Computed values

Within r2SCAN on r2SCAN+rVV10 geometries, a surface Ru atom (bonded to 9 Ru, and to Cl and Al of the adsorbate; level with the adsorbate-free surface's top heavy atom; one of 2 alike) beside intact adsorbed AlCl3 on bare Ru(0001) (coverage 0.99 per nm²) (remark: at best metastable, as a reacted form is lower) is found to have a ground-state q_Bader(Ru) of 0.05 e and a q_Bader(Ru) with the core hole (hole charge included) of -0.23 e.